DFT results

formula & space group & case & method & remark & result \\
\hline
KSr2AcS4 & P2/m & - & r2SCAN+rVV10 & - & effective mass of holes in the [101] direction 0.86 mₑ; hole effective mass along [010] 1.4 mₑ; effective mass of holes in the [10−1] direction 2.8 mₑ \\
Ta4MoFe & P4/mmm & - & r²SCAN & metallic, and in good metals electrons carry most of the heat & bulk-to-shear modulus ratio 2.58; speed of sound (longitudinal) 4.73 km/s; transverse speed of sound 2.39 km/s; v_m 2.68 km/s; T_Debye 314 K; glass limit of κ_lat 0.82 W/(m·K) \\
FeSnSbO6 & P-31c & 119Sn Mössbauer parameters & r²SCAN & - & δ(Sn) relative to CaSnO3 or SnO2 0.17 mm/s; Sn quadrupole splitting -0.55 mm/s; principal EFG component V_zz at the Sn site 6.64 ×10²¹ V/m²; Sn-site field-gradient asymmetry parameter 0.00 \\
Ag2GaSbSe4 & I-4 & - & r2SCAN+rVV10 & - & calculated density 5.47 g/cm³ \\
BaMg2In2 & I4/mmm & - & r²SCAN & - & 11 component of the elastic stiffness tensor in Voigt notation 72.3 GPa; 12 component of the elastic stiffness tensor in Voigt notation 11.5 GPa; 13 component of the elastic stiffness tensor in Voigt notation 25.3 GPa; 33 component of the elastic stiffness tensor in Voigt notation 61.3 GPa; 44 component of the elastic stiffness tensor in Voigt notation 28.2 GPa; 66 component of the elastic stiffness tensor in Voigt notation 21.8 GPa \\
Ba3PdO & C2/c & - & r2SCAN+rVV10 & - & (ρλ)_max (worst transport axis) 121 ×10⁻¹⁶ Ω m² \\
CaAgSe2 & P4/mmm & - & r²SCAN & - & mean atomic volume 24 Å^3/atom \\
RbSnAs & P3m1 & - & r2SCAN+rVV10 & - & m* of holes parallel to the (001) plane 1.3 mₑ; m*_h,∥c 0.16 mₑ \\
C36H34O2 & P-1 & - & HSE06 & - & computed min. direct gap 2.48 eV; bandgap calculated with spin–orbit coupling (SOC) 2.40 eV \\
ZrTiMn & Imma & - & r²SCAN & - & 11 component of the elastic stiffness tensor in Voigt notation 172 GPa; 12 component of the elastic stiffness tensor in Voigt notation 56.6 GPa; 13 component of the elastic stiffness tensor in Voigt notation 50.2 GPa; 22 component of the elastic stiffness tensor in Voigt notation 145 GPa; 23 component of the elastic stiffness tensor in Voigt notation 56.4 GPa; 33 component of the elastic stiffness tensor in Voigt notation 134 GPa \\
Sc3CoGa3Sn2 & P-62m & - & r²SCAN & - & computed electronic band gap 0.0 eV \\
Ba2PdPaS5 & Cmc21 & - & r2SCAN+rVV10 & - & heat of formation -1.8 eV/atom \\
Tl2Y2PaS6 & C2/m & - & r2SCAN+rVV10 & - & depth of the other spin channel's band edge below the valence band maximum 1.60 eV; absolute difference between majority- and minority-spin CBM energies 0.14 eV \\
Ca2Pd5Cu2Ge & P4/mbm & - & r²SCAN & - & bare Drude plasma energy 3.53 eV; lowest principal unscreened plasma frequency 2.93 eV; energy of the lowest-lying plasmon 10.40 eV; plasmonic quality factor −ε_1/ε_2 at 633 nm 0.11; α_s (opaque sample) 43 %; light transmittance τ_v of a 10 nm layer 26 % \\
RbKHgZnAs2 & P3m1 & - & r2SCAN+rVV10 & - & L* 63; CIELAB a* (+ red, − green) -6; CIELAB b* -4; metric chroma C*_ab 7 \\
Ru2FeSi & P4/mmm & - & r²SCAN & - & bare Drude plasma energy 4.99 eV; lowest principal unscreened plasma frequency 2.34 eV; energy of the lowest-lying plasmon 20.46 eV; α_s (opaque sample) 44 %; light transmittance τ_v of a 10 nm layer 15 %; width of the hyperbolic region 0.37 eV \\
SrRu4P3 & P4/mmm & - & r²SCAN & - & reflectivity (450 nm) 46 %; reflectivity (550 nm) 43 %; reflectivity (633 nm) 49 %; reflectivity (650 nm) 50 % \\
CaPb2SnCl8 & P2/m & - & r2SCAN+rVV10 & - & electron band mass 0.82 mₑ \\
Y4CoAg & F-43m & - & r²SCAN & - & minimum yttrium–cobalt bond distance d_min 2.73 Å; distance between nearest silver atoms 3.02 Å; minimum yttrium–silver bond distance d_min 3.21 Å \\
LaCuSn & P63/mmc & - & r²SCAN & - & L* 70; CIELAB a* (+ red, − green) 2; CIELAB b* 2; metric chroma C*_ab 3 \\
Tl2CrBr4 & I4/mmm & - & r2SCAN+U+rVV10 & - & bare plasma frequency ω_pl 1.71 eV; rms Fermi velocity ⟨v_F²⟩^(1/2) 5.81 ×10⁵ m/s; ρ_0λ product 101 ×10⁻¹⁶ Ω m²; plasma frequency along the direction where it is lowest 0.12 eV; largest principal plasma frequency 2.10 eV; best-axis ρλ 67.3 ×10⁻¹⁶ Ω m² \\
Tl4V2O7 & P-3m1 & - & r2SCAN shifted to the HSE06 gap & - & RI (long-wavelength limit) 2.28; clamped-ion dielectric permittivity ε(∞) 5.18; refractive index at a wavelength of 589 nm 2.40; double refraction at long wavelengths 0.161; birefringence Δn at 589 nm 0.208; Abbe number (ν_d) 13 \\
Zr3RhPtAuZn3 & P-6 & - & r²SCAN & - & heat of formation -0.7 eV/atom \\
ordered Cs2Te0.5Se0.5 & P4/mmm & - & r2SCAN+rVV10 & - & E_hull 25 meV per atom; E_coh per atom 2.65 eV/atom; calculated density 3.85 g/cm³; formation energy per atom including spin-orbit coupling -1.262 eV/atom \\